Computed values

When Ba2CaSb2 (Pnma, #62) is calculated with r2SCAN+rVV10, the enthalpy of formation is -1.29 eV atom⁻¹.
When NaLiSrMgF6 (Pc, #7) is calculated with r2SCAN, the enthalpy of formation is -3.63 eV atom⁻¹.
When Ti2O2N (Pmmn, #59) is calculated with r2SCAN, the enthalpy of formation is -2.71 eV atom⁻¹.
We ran r2SCAN+U on MgFe2PdO6 (R3, #146) and found that its enthalpy of formation is -1.63 eV atom⁻¹.
We ran r2SCAN on Sc6O5N (P-3m1, #164) and found that its enthalpy of formation is -3.00 eV atom⁻¹.
When (NO)(PF6) (I213) is calculated with r2SCAN+rVV10, the enthalpy of formation is -2.14 eV atom⁻¹.
We ran r2SCAN on Na3MgP (P4/nmm, #129) and found that its enthalpy of formation is -0.45 eV atom⁻¹.
When CaSn4Se5 (I4/m, #87) is calculated with r2SCAN+rVV10, the enthalpy of formation is -0.80 eV atom⁻¹.
When Tl2S (P63/mmc, #194) is calculated with HSE06+D3, the enthalpy of formation is -0.32 eV atom⁻¹. Measurements on Tl2S (R-3) find a formation enthalpy of -97.1 kJ/mol (298 K).
We ran r2SCAN on ScHfZrN3 (P3m1, #156) and found that its enthalpy of formation is -2.04 eV atom⁻¹.
We ran PBE0 on NaScTi2O6 (P21/m) and found that its enthalpy of formation is -3.16 eV atom⁻¹.
We ran r2SCAN+U on Y4Cr2NbSbO14 (C2) and found that its enthalpy of formation is -3.18 eV atom⁻¹.